crystal, space group, case, functional, result
LiIrPd3Zn3(10-11) surface, "R-3m, no. 166", -, the study of adsorption in BEEF-vdW (on RPBE's structures), standard deviation of the carbon adsorption energy over the BEEF-vdW ensemble 0.38 eV
orthorhombic NiGe(011) surface, -, slab: large, the study of adsorption in BEEF-vdW (on RPBE's structures), standard deviation of the carbon adsorption energy over the BEEF-vdW ensemble 0.27 eV; BEEF-vdW ensemble standard deviation of the CH3 adsorption energy 0.10 eV; BEEF-vdW ensemble uncertainty in the adsorption energy difference between C and CH3 0.24 eV